Simulation summary

| crystal | space group | theory | result |
|---|---|---|---|
| C1 Ga1 La1 | No. 12 | r²SCAN | Ga 4p orbital occupancy per atom 2.2; E$_F$-referenced center of mass of the occupied Ga 4p partial DOS -2.51 eV; C 2p orbital occupancy per atom 2.9; E$_F$-referenced center of mass of the occupied C 2p partial DOS -4.42 eV |
| CaPtZn | P63/mmc | r²SCAN | abs(C$_Q$) for Zn 28.5 MHz; frequency of the uppermost Zn NQR line 8.54 MHz |